DFT results

Crystal; Space group; System; Theory; Remark; Result
cubic GeIrPt; F-43m, #216; neutral Pt interstitial, simulation box of 24 atoms; r²SCAN+SOC; -; density of states within about 0.4 eV of the Fermi energy 0.341 states/eV per atom
trigonal C2N4NbTi5; P3m1, #156; neutral C vacancy (site 1 of 2), simulation box of 48 atoms; HSE06; doubtful: the cells may differ in a second way, such as a distortion that only some of them made, so their differences needn't come from the stated change; density of states within about 0.4 eV of the Fermi energy 0.280 states/eV per atom
Ba2MgAl3Ge4; C222; Cd substituting for Al (5-fold site), 1 in 9; LDA; -; density of states within about 0.4 eV of the Fermi energy 0.292 states/eV per atom
Ba4BiSe2; I41/amd; -; r²SCAN; doubtful: the average over energy may be far from the value at the Fermi level itself, and can even change the other way; density of states within about 0.4 eV of the Fermi energy 0.648 states/eV per atom
rhombohedral BiCr4Se8; R-3m, #166; Al on the Cr site (site 1 of 2), site fraction 1/8; r²SCAN; -; "density of states within about 0.4 eV of the Fermi energy 0.336 states/eV per atom; spin polarization ratio near the Fermi energy 71.58 %; total magnetization of the cell 19.21 μ_B; largest atomic spin magnetic moment 3.216 μ_B"
tetragonal MoPdTi2; P4/mmm, #123; -; vdW-DF2; -; density of states within about 0.4 eV of the Fermi energy 0.767 states/eV per atom
monoclinic Ca3Ir2Si4; C2/m, #12; Sr on the Ca site (8-fold site), site fraction 1/9; SG4; -; density of states within about 0.4 eV of the Fermi energy 0.416 states/eV per atom
tetragonal Ga2NbTa2; P4/mbm, #127; Ti on the Ta site, site fraction 1/12; PBEsol; -; density of states within about 0.4 eV of the Fermi energy 0.410 states/eV per atom
orthorhombic Mo2PtW; Amm2, #38; -; N12; -; density of states within about 0.4 eV of the Fermi energy 0.852 states/eV per atom
orthorhombic CaN4SrZr2; Imma, #74; -; PBEsol; -; density of states within about 0.4 eV of the Fermi energy 0.193 states/eV per atom
cubic CuPtScSn; F-43m, #216; -; PBEsol; -; density of states within about 0.4 eV of the Fermi energy 0.348 states/eV per atom
Y2TiIrSi2; P-4m2; -; PBEsol; -; "density of states within about 0.4 eV of the Fermi energy 0.792 states/eV per atom; spin polarization ratio near the Fermi energy -0.61 %; largest atomic spin magnetic moment 0.098 μ_B"
orthorhombic AsBa2; Pnma, #62; Si on the As site, site fraction 1/8; r²SCAN; -; density of states within about 0.4 eV of the Fermi energy 0.691 states/eV per atom
cubic InPd2Ti; Fm-3m, #225; Pt on the Pd site, site fraction 1/16; r²SCAN; -; density of states within about 0.4 eV of the Fermi energy 0.713 states/eV per atom
trigonal CoRu2; P-3m1, #164; Fe on the Ru site, site fraction 1/18; HSE12s; -; "density of states within about 0.4 eV of the Fermi energy 0.495 states/eV per atom; spin polarization ratio near the Fermi energy 3.69 %; largest atomic spin magnetic moment 3.690 μ_B"
L12 TiPt3; Pm-3m; -; AM05; -; density of states within about 0.4 eV of the Fermi energy 0.803 states/eV per atom
orthorhombic ordered Sn0.25Ge0.75; Cmcm, #63; -; SG4; -; density of states within about 0.4 eV of the Fermi energy 0.073 states/eV per atom
Ag11CuSn3Sb; Pmm2; Cd substituting for Ag (site 6 of 6), 1 in 22; HSE06; -; density of states within about 0.4 eV of the Fermi energy 0.220 states/eV per atom
orthorhombic AlCu6Ti; Pmm2, #25; Ga on the Al site, site fraction 1/4; r²SCAN; -; density of states within about 0.4 eV of the Fermi energy 0.434 states/eV per atom
orthorhombic Mo3Ta5; Pmm2, #25; neutral Ta-on-Mo antisite (next to 4 Mo and 4 Ta), simulation box of 32 atoms; r²SCAN+SOC; -; density of states within about 0.4 eV of the Fermi energy 0.916 states/eV per atom
monoclinic O2Ru; C2/m, #12; -; HSE06; -; density of states within about 0.4 eV of the Fermi energy 0.255 states/eV per atom
tetragonal CoMoRu5Ta; I4mm, #107; -; BEEF-vdW; -; density of states within about 0.4 eV of the Fermi energy 1.049 states/eV per atom
monoclinic Ba2GePt6Sn; C2/m, #12; -; PBEsol; -; density of states within about 0.4 eV of the Fermi energy 0.346 states/eV per atom
tetragonal Au2BiCu2Sn; I4mm, #107; Zn on the Au site (next to 1 Au, 4 Bi, 4 Cu and 1 Sn), site fraction 1/10; GAM; -; density of states within about 0.4 eV of the Fermi energy 0.344 states/eV per atom
D03 Fe3Ge; -; Al on the Fe site (next to 8 Fe), site fraction 1/24; PBEsol; -; "density of states within about 0.4 eV of the Fermi energy 0.942 states/eV per atom; spin polarization ratio near the Fermi energy 5.33 %; total magnetization of the cell 35.42 μ_B; largest atomic spin magnetic moment 2.568 μ_B"
La8Pt2Se2Te3S; C2/m; -; r²SCAN; -; "density of states within about 0.4 eV of the Fermi energy 0.697 states/eV per atom; energy of mixing ΔE_mix (reference states: La4PtSeS2 and La4PtSeTe2, both in space group Imma) 41.67 meV atom⁻¹"
YIrZn; P31m; -; TM; -; density of states within about 0.4 eV of the Fermi energy 0.489 states/eV per atom
α-AlC2Ti3; -; Pt on the Al site, site fraction 1/8; r²SCAN+rVV10; -; density of states within about 0.4 eV of the Fermi energy 0.349 states/eV per atom
tetragonal MnNb2Ta2; I4/mmm, #139; Sc on the Ta site, site fraction 1/10; mBEEF; -; density of states within about 0.4 eV of the Fermi energy 0.920 states/eV per atom
cubic Mn4MoTi; F-43m, #216; Sc on the Ti site, site fraction 1/4; OFR2; -; density of states within about 0.4 eV of the Fermi energy 1.409 states/eV per atom
tetragonal Ca8Y; I4/mmm, #139; neutral Ca vacancy (next to 10 Ca and 2 Y), simulation box of 27 atoms; r²SCAN; -; density of states within about 0.4 eV of the Fermi energy 1.257 states/eV per atom
trigonal Ag2AuMg3; P-3m1, #164; neutral Mg vacancy (next to 7 Ag and 1 Au), simulation box of 36 atoms; HISS; -; density of states within about 0.4 eV of the Fermi energy 0.239 states/eV per atom